When InScB2N4 (P3m1) is calculated with HSE, the onset of strong absorption (10 per μm) is 4.103 eV, the reflectance at 589 nm is 18.23 %, the refractive index at 589 nm is 2.490, the extinction coefficient at 589 nm is 0.000, the refractive index at 193 nm is 2.555 and the extinction coefficient at 193 nm is 0.949.
When MnRh3O8 (R-3m) is calculated with HSE, the largest spin moment on one atom is 3.035 μB.